Computed values

## CsRbCd2Br6 (Fm-3m)
MACE-MPA-0 (machine-learned potential) results
volume: 35.6 Å³/atom

## B2 MgAu (Pm-3m), (110) surface, 11.5 Å film
GGA-PBEsol results
work function: 4.13 eV